Task: estimate the DD-RSH-CAM result for a Co atom occupying an In lattice site in monoclinic ordered In0.125Al0.875N in Cm, No. 8 (alloy with an ordered atomic arrangement) (remark: a charge may not be stable; this method missed its lab check).
Answer: maximum stable charge state, q_max 3 e

Task: estimate the DD-RSH-CAM result for a Ni atom occupying an Al lattice site in monoclinic Al3 N4 Y1 in Cm, No. 8 (ordered compound, not a random alloy, Wyckoff site 2a, 4 × N at d_avg = 1.96 Å) (remark: the carriers may be the host's own; a charge may not be stable; a further charge may be stable; this method missed its lab check).
Answer: maximum stable charge state, q_max 5 e

Task: estimate the HSE06 result for Cr in an interstitial position in MgAl2O4 spinel (remark: a lower state may be missing; a charge may not be stable; the carriers may be the host's own; this method missed its lab check).
Answer: maximum stable charge state, q_max 4 e

Q: What does HSE06 give for a N atom occupying an O lattice site in rhombohedral O6 Pb2 Ti1 Zr1 in R3m, No. 160 (at the 9b position, nearest neighbors 1 Zr, 1 Ti and 1 Pb, mean distance 2.19 Å) (remark: a further charge may be stable; not checked against measurements)?
A: The maximum stable charge state, q_max is 5 e and the lowest stable defect charge state is -1 e.

Task: estimate the DD-RSH-CAM result for a Zn atom occupying a C lattice site in 3C-SiC in F-43m, No. 216 (remark: a further charge may be stable).
Answer: maximum stable charge state, q_max 4 e

Q: What does r²SCAN+rVV10 with HSE06 band edges give for As in an interstitial position in In1 Sb1 (remark: a lower state may be missing; this method missed its lab check)?
A: The maximum stable charge state, q_max is 1 e and the lowest stable defect charge state is 0.00 e.

Q: What does DD-RSH-CAM give for a P atom occupying a F lattice site in rhombohedral YOF?
A: The maximum stable charge state, q_max is 6 e and the lowest stable defect charge state is -2 e.

Q: What does r²SCAN+rVV10 with HSE06 band edges give for C on Mo's site in 2H-MoS2 in P63/mmc?
A: The maximum stable charge state, q_max is 0.00 e.

Task: estimate the HSE06 result for an Ir atom occupying a Si lattice site in beta-Si3N4 in P63/m, No. 176 (remark: a further charge may be stable).
Answer: maximum stable charge state, q_max 1 e

Task: estimate the DD-RSH-CAM result for H on N's site in Ta3N5 in Cmcm (on the 8f site with 3 Ta neighbours at a mean 2.01 Å) (remark: a further charge may be stable).
Answer: maximum stable charge state, q_max 2 e and lowest stable defect charge state 0.00 e

Q: What does r²SCAN+rVV10 with HSE06 band edges give for N in an interstitial position in trigonal Te (remark: a lower state may be missing; this method missed its lab check)?
A: The maximum stable charge state, q_max is 1 e and the lowest stable defect charge state is -1 e.

Q: What does r²SCAN with HSE06 band edges give for Mo in an interstitial position in Ge (remark: a lower state may be missing; this method missed its lab check)?
A: The maximum stable charge state, q_max is 1 e and the lowest stable defect charge state is 0.00 e.

Task: estimate the HSE06 result for Ni in an interstitial position in Al1 As1 (remark: a lower state may be missing; this method missed its lab check).
Answer: maximum stable charge state, q_max 1 e and lowest stable defect charge state 0.00 e

Task: estimate the r²SCAN with HSE06 band edges result for a Ta atom occupying an Y lattice site in YAG (Y3Al5O12).
Answer: maximum stable charge state, q_max 2 e

Task: estimate the r²SCAN with HSE06 band edges result for La on Ga's site in wurtzite GaN in P63mc.
Answer: maximum stable charge state, q_max 1 e and lowest stable defect charge state 0.00 e

Q: What does r²SCAN with HSE06 band edges give for As in an interstitial position in trigonal LiNbO3 (remark: a lower state may be missing; the guest may have taken a host atom's site; a further charge may be stable)?
A: The maximum stable charge state, q_max is 5 e.

Q: What does DD-RSH-CAM give for a Bi atom occupying a Ge lattice site in zinc blende Ge0.5Si0.5 (remark: this method missed its lab check)?
A: The maximum stable charge state, q_max is 1 e and the lowest stable defect charge state is 0.00 e.

Q: What does DD-RSH-CAM give for Ag in an interstitial position in diamond (C) (remark: a lower state may be missing; a further charge may be stable; this method missed its lab check)?
A: The maximum stable charge state, q_max is 1 e and the lowest stable defect charge state is -1 e.

Q: What does DD-RSH-CAM give for a B atom occupying an O lattice site in corundum (Al2O3)?
A: The maximum stable charge state, q_max is 5 e and the lowest stable defect charge state is -3 e.

Task: estimate the HSE06 result for an adatom of Ti on free-standing monolayer 1T-ZrSe2 (remark: a further charge may be stable; a charge is only barely stable).
Answer: highest thermodynamically stable charge state 2 e and lowest thermodynamically stable charge state -1 e

Task: estimate the r²SCAN with HSE06 band edges result for a Sb atom occupying a B lattice site in c-BN (remark: a further charge may be stable).
Answer: maximum stable charge state, q_max 2 e and lowest stable defect charge state 0.00 e

Q: What does HSE06 give for Si substitutional at the W site of freestanding single-layer 2H-WSe2 (remark: a charge is only barely stable)?
A: The highest thermodynamically stable charge state is 1 e and the lowest thermodynamically stable charge state is -2 e.

Task: estimate the DD-RSH-CAM result for a C atom occupying a Ga lattice site in monoclinic ordered Ga0.125Al0.875N in Cm, No. 8 (alloy with an ordered atomic arrangement) (remark: this method missed its lab check).
Answer: maximum stable charge state, q_max 1 e and lowest stable defect charge state -1 e

Q: What does r²SCAN with HSE06 band edges give for a Sr atom occupying a Sn lattice site in rutile SnO2 in P42/mnm, No. 136 (remark: a further charge may be stable)?
A: The maximum stable charge state, q_max is 0.00 e and the lowest stable defect charge state is -2 e.